First-principles data

| Formula | Theory | Valence offset (film less substrate) [eV] | Conduction offset (film less substrate) [eV] |
|---|---|---|---|
| CeO2(111)/RbLuS2(0001) junction | r2SCAN+rVV10 with HSE06 band edges | -2.46 | -2.21 |